the antipolar Pbca phase of HfO2 with Y and Mo substituted on 12.5% and 6.25% of the cation sites, respectively (fully relaxed Hf26Y4Mo2O64 supercell, one special quasi-random structure) was studied in r2SCAN+rVV10, where its effective coordination number of Y equals 6.8, its mean bond length of Y equals 2.263 Å, its effective coordination number of Hf equals 6.7, its mean bond length of Hf equals 2.132 Å, its effective coordination number of Mo equals 5.8 and its mean bond length of Mo equals 1.944 Å.